Calculated properties

DFT-HSE06 gives TaAcRa₂O₆ (C2/m, #12) a calculated direct band gap of 5.12 eV, a calculated band gap with SOC of 4.93 eV and a calculated lowest direct energy gap with spin–orbit effects of 4.95 eV.